HfCl4 adsorbed on a full inhibitor layer of pivalic acid (bound by tBuCOOH + OH* → C5H9O2* + H2O; 2.8 per nm²) on non-crystalline SiO2 with 4.1 surface OH groups per square nanometer (lateral cell area: 1.45 nm²) was studied in transition-state theory on ωB97M-V//r2SCAN+rVV10 (remark: not checked against measurements; one patch of a glass that a learned potential made; the slab has a lower form; with estimated vibrations), where its Arrhenius Ea for molecular desorption at 250 °C equals 1.33 eV, its log10 of the first-order rate constant for molecular desorption in s⁻¹ at 150 °C equals 1.9, its log10 of the first-order rate constant for molecular desorption in s⁻¹ at 250 °C equals 5.0 and its log10 of the first-order rate constant for molecular desorption in s⁻¹ at 350 °C equals 7.1.
the reaction HfF(NH3)(g) + e⁻ → HfF⁻(g) + NH3(g) was studied in PBE0-D3(BJ)//ωB97X-D3(BJ) (remark: not checked against measurements), where its 0 K thermochemical limit for the reaction equals 0.73 eV.
Within r2SCAN+rVV10, the reaction MoO2Cl2 → MoO2Cl* + Cl* at a full inhibitor layer of aniline (bound by aniline → C6H6N* + ½ H2; 2.0 per nm²), less one molecule per cell, on clean (110) surface of tungsten (lateral cell area: 1.48 nm²) (remark: an unconfirmed saddle) is found to have a net Bader charge of the reacting W atom at the TS of 0.29 e, a net Bader charge of the reacting Mo atom at the TS of 1.34 e and a net Bader charge of the reacting Cl atom at the TS of -0.66 e.
Within HSE06 + Boltzmann transport with a constant mean free path, Lu2AlSi2 [Immm, No. 71] (r2SCAN-relaxed structure, a < b < c) (remark: the same calculation in r2SCAN missed its lab check; so anisotropic that a polycrystal's value can lie far from the mean) is found to have a weak-field ordinary Hall coefficient at 295 K with the magnetic field along the a axis of 4.38 ×10⁻¹⁰ m³/C, an ordinary Hall effect (OHE) coefficient in a weak b-axis magnetic field at 295 K (negative for electrons) of 5.55 ×10⁻¹⁰ m³/C, an ordinary Hall resistivity per unit field ρH/B at 295 K for weak B along c (negative for electron-like conduction) of 2.39 ×10⁻¹⁰ m³/C and a direction-averaged ordinary low-field Hall coefficient RH at 295 K (negative for electrons) of 4.11 ×10⁻¹⁰ m³/C.
Within ωB97X-D3(BJ), gaseous MoCl4(NEt2) (name: tetrachloro(diethylamido)molybdenum) is found to have a highest Cl Hirshfeld spin population of 0.07 and a Hirshfeld ρ_spin(NEt2) of -0.06.
Within TASK on r2SCAN geometries, lanthanum-doped R3m InGaZnO4 with a dopant concentration of 3.1×10²¹ cm⁻³ (25% of the zinc sites) (gallium and zinc occupying different crystal layers, neutral dopant superlattice, r2SCAN cell parameters of the undoped host, SOC excluded) (remark: the same calculation in HSE06 missed its lab check) is found to have a computed Eg(charged) − Eg(neutral) for the undoped host with as many extra electrons in jellium of -0.074 eV, an optical gap widening in a charged cell of the undoped host with as many extra electrons and a uniform positive background of 1.866 eV, a Drude effective mass of the pure host with as many conduction electrons on a homogeneous positive background of 0.649 m₀ and a Drude plasma frequency of the pristine host with the same electron concentration and a uniform compensating background of 2.55 eV.
The band of the C-H stretch of CH2 bonded to C and three Ru (the higher in wavenumber of 2 such; one mode per cell) at the reacting site before the step Et* + H* → C2H6 (earlier: C2H6 dissociates at a bond to H) on pristine Ru(0001) slab (lateral cell size 1.0 nm²) was studied in rev-vdW-DF2, where its ⟨d⟩ of the stretching bonds equals 1.162 Å.
polar orthorhombic (Pca21) HfO2 with Ta on 12.5% of the cation sites and compensating vacancies on 3.12% of the cation sites (stress-free, one quasi-random Hf27Ta4O64 cell, uniform polarization reversal with the polar and spacer layers swapping roles) was studied in HSE06 on r2SCAN+rVV10 geometries (remark: not checked against measurements; may be too low, as this method's own top may lie elsewhere), where its switching barrier Eb equals 18.8 meV per formula unit.